Simulation summary

With optB88-vdW, we obtain for HfZr2C (C2/c, no. 15) (remark: doubtful: it includes the strain energy of another functional's geometry) a ΔE_mix vs. Immm Zr3C and Immm Hf3C of 5.645 meV/atom.